At the SevenNet-l3i5 (machine-learned potential) level, trigonal Pt4NiAl5 [P3m1] shows an elastic stiffness coefficient c44 of 58.89 GPa and a ν (Hill average) of 0.432.
At the GGA-PBEsol level, cubic Fe [Fm-3m] (remark: doubtful) shows an elastic stiffness coefficient c44 of 267.0 GPa, a ν (Hill average) of 0.253, a speed of sound (longitudinal, polycrystalline) of 7.807 km s⁻¹, a transverse sound velocity vt of the polycrystalline aggregate of 4.492 km s⁻¹ and a ΘD (elastic) of 693.0 K. When Fe (Im-3m) is measured, the transverse speed of sound is 3.2 km/s (isotropic average) and the Debye temperature is 467 K (bulk Fe, approximate value). When Fe (bcc, Im-3m) is measured, the Poisson's ratio is 0.291 and the longitudinal speed of sound is 5.912 km/s (polycrystal).
According to PBE+D3(BJ), PtS2 [P-3m1] has an elastic stiffness coefficient c44 of 48.85 GPa.
At the GFN1-xTB (tight binding) level, rhombohedral TaRu11 [R32] shows an elastic stiffness coefficient c44 of 145.0 GPa.
At the optB88-vdW level, ε-InSe shows an elastic stiffness coefficient c44 of 8.51 GPa.
At the MACE-MPA-0 (machine-learned potential) level, Fe3Co2Pt [P4/mmm] shows an elastic stiffness coefficient c44 of 126.4 GPa, a ν (Hill average) of 0.356, a speed of sound (longitudinal, polycrystalline) of 5.079 km s⁻¹, a transverse sound velocity vt of the polycrystalline aggregate of 2.399 km s⁻¹ and a ΘD (elastic) of 345.9 K.
At the optB88-vdW level, tetragonal Y2PN [P4/mmm] shows an elastic stiffness coefficient c44 of 70.95 GPa, a ν (Hill average) of 0.199, a speed of sound (longitudinal, polycrystalline) of 6.702 km s⁻¹, a transverse sound velocity vt of the polycrystalline aggregate of 4.106 km s⁻¹ and a ΘD (elastic) of 505.9 K.
At the PET-OMat-S (machine-learned potential) level, tetragonal Ru2Co2Cu3Al7 [P4mm] shows an elastic stiffness coefficient c44 of 96.77 GPa.
At the MACE-MPA-0 (machine-learned potential) level, tetragonal RhCo5Al6 [P4/mmm] shows an elastic stiffness coefficient c44 of 132.3 GPa, a ν (Hill average) of 0.254, a speed of sound (longitudinal, polycrystalline) of 7.249 km s⁻¹, a transverse sound velocity vt of the polycrystalline aggregate of 4.161 km s⁻¹ and a ΘD (elastic) of 602.3 K.
According to MACE-MPA-0 (machine-learned potential), tetragonal Sr4Sb2O [I4/mmm] (in the Sr4As2O lattice) has an elastic stiffness coefficient c44 of 25.04 GPa, a ν (Hill average) of 0.278, a speed of sound (longitudinal, polycrystalline) of 4.623 km s⁻¹, a transverse sound velocity vt of the polycrystalline aggregate of 2.563 km s⁻¹ and a ΘD (elastic) of 280.3 K.
According to SevenNet-0 (machine-learned potential), CaAl2ZrO6 [P4/mmm] has an elastic stiffness coefficient c44 of 110.2 GPa, a ν (Hill average) of 0.261, a speed of sound (longitudinal, polycrystalline) of 8.699 km s⁻¹, a transverse sound velocity vt of the polycrystalline aggregate of 4.944 km s⁻¹ and a ΘD (elastic) of 758.1 K.
According to SevenNet-0+D3(BJ) (machine-learned potential), HfSSe [P3m1] has an elastic stiffness coefficient c44 of 14.95 GPa.